DFT results

## 4H-Ag (P63/mmc)
EAM (force field) results
ΔE vs. BCC: -36.64 meV per atom

## ordered Ge1.5Si1.5N4 (P-6, #174)
DFT (r2SCAN) results
remark: without LO-TO splitting
highest Γ-point phonon frequency: 1003 1/cm